monoclinic ZrO2 [P21/c], fluorine–yttrium complex (F_O–Y_Zr), charge -1, spin 1/2, on the O site with 3 Zr at a mean 2.09 Å, about C1 symmetry, nucleus: Zr with 7 O at 2.05 to 2.30 Å, 3.31 Å from the atom with the most spin by DD-PBE0 on HSE06 geometries (remark: hardly checked against measurements for such a metal; much of the isotropic part may be the PAW potential's error; the isotropic part is numerically unsure by about 3 MHz; the orbital term is left out, and may be large; the isotropic part lacks core polarization) → isotropic ⁹¹Zr hyperfine coupling a 13.4 MHz